monoclinic Ga₂O₃, lithium–vacancy defect pair (Li_Ga–V_O), with the O site 3-coordinated by Ga (⟨d⟩ = 1.91 Å) and the Ga site 6-coordinated by O (⟨d⟩ = 2.00 Å), net spin moment 1 μ_B at q = -1, 0 μ_B at q = -2, q = -2 metastable
functional: HISS
remark: one charge is never the lowest (negative U); this method missed its lab check
(-/2-) CTL above the VBM: 4.28 eV
(-/2-) CTL below the CBM: 1.12 eV

reaction ScCp3(g) + SiH3N(CH3)2(g) → ScSi(s) + 3 CpH(g) + CH3NCH2(g) + 1/2 H2(g)
functional: ωB97M-V with measured sublimation enthalpies and rev-vdW-DF2's formation energy of the solid
remark: this method missed its lab check
reaction enthalpy at 298 K: 2.87 eV

hydroxylated monoclinic HfO₂(1̄11) surface (2.3 terminal OH/nm², 2.3 bridging OH/nm²), Cl atom (bonded to P) of intact adsorbed PCl3, 0.76 nm⁻² coverage
functional: r2SCAN ΔSCF on r2SCAN+rVV10 geometries
remark: its lab check passed, but had no case like this; at best metastable, as a reacted form is lower
EB(Cl 2p3/2) (adsorbate-free surface E_vac = 0, calibrated to one experimental line): 205.25 eV

halite-type GaN with iron replacing 4.17% of the host cations, zero pressure, one Ga₄₆Fe₂N₄₈ SQS
functional: DFT-LDA
remark: the same calculation in r2SCAN+rVV10 missed its lab check
energy relative to the wurtzite phase: 833.5 meV per formula unit

(2×1)-reconstructed Si(100) carrying one H on every dimer atom, etch step (*Si)2SiBr2 + Br(g) → (*Si)SiBr3 + *Si• (Br• breaking the Si-Si back bond; once the site has reacted with 1 HBr), lateral cell area of 1.18 nm²
functional: r2SCAN+rVV10
remark: a structure isn't fully relaxed; its electronic state is in doubt; without the halogen atom's spin-orbit coupling
ΔZPE of the transition state relative to the separated reactants: -0.01 eV

gallium impurity occupying the titanium site at a head-to-tail 90° domain wall parallel to (101) in the tetragonal phase of PbTiO₃, q = -1, defect at (x, y, z) = (0.5, 0.5, 0.5) in the nonpolar parent cell, 1 defect/89 Å² of DW
functional: r2SCAN on r2SCAN+rVV10 geometries
remark: not checked against measurements; the periodic cell distorts the wall's potential step; uncorrected for its images' field, which can attract the wall
domain-wall binding energy of the defect (positive = bound): 0.085 eV
magnitude of ΔE between the domains on either side of the wall: 0.001 eV

CH₃CH₂I(ads) → CH₂CH₂I(ads) + H(ads) on Ru(0001) at a CH₂CHCHCH₂ precoverage of 2.0 nm⁻², simulation cell of 1.02 nm² in the surface plane
functional: harmonic transition-state theory on RPBE//rev-vdW-DF2
remark: the saddle is mainly another motion than the bond's breaking; further bonds break past the saddle
log10 of the forward rate constant in s⁻¹ at 200 °C: 8.7
log10 of the forward rate constant in s⁻¹ at 300 °C: 9.4
log10 of the forward rate constant in s⁻¹ at 400 °C: 9.8

interstitial O near the interface of amorphous Al2O3 on amorphous InGaZnO4, 4.1 Å into the amorphous InGaZnO4 from interface 2, bonded to 1 Ga + 1 O + 1 Zn at charge 0, bonded to 1 Al + 2 In + 1 Zn at charge -2
functional: HSE06 hybrid DFT
remark: one site in one model; includes a wider rearrangement of the stack; not converged with the cell's size; its depth differs with its charge; this method missed its lab check; includes rebonding
configuration coordinate displacement ΔQ for the 0/-2 transition: 24.6 amu^½ Å